DFT results

tetragonal WGe2 in #139, W 4f core-level photoemission, reference: tungsten, in space group 229 by r2SCAN -> core-electron binding energy (CEBE) measured from the Fermi level 31.33 eV, binding energy shift ΔEB -0.07 eV, initial-state component of the XPS chemical shift 0.05 eV, final-state contribution to the core-level shift -0.12 eV
orthorhombic Cr3C2, Cr 2p core-level photoemission, reference: chromium, in space group 229 by r2SCAN -> core-electron binding energy (CEBE) measured from the Fermi level 573.97 eV, binding energy shift ΔEB -0.29 eV, initial-state component of the XPS chemical shift -0.11 eV, final-state contribution to the core-level shift -0.18 eV
Pt5Ga3 in Cmmm, Ga 2p core level, reference: gallium, in space group 64 by r2SCAN -> core-electron binding energy (CEBE) measured from the Fermi level 1117.07 eV, binding energy shift ΔEB 0.67 eV, initial-state component of the XPS chemical shift 0.31 eV, final-state contribution to the core-level shift 0.36 eV
rhombohedral Ca3Co7B2 in #166, Co 2p core-level photoemission, reference: CoTe2, in space group 164 by r2SCAN -> core-electron binding energy (CEBE) measured from the Fermi level 778.07 eV, binding energy shift ΔEB 0.01 eV, initial-state component of the XPS chemical shift 0.69 eV, final-state contribution to the core-level shift -0.68 eV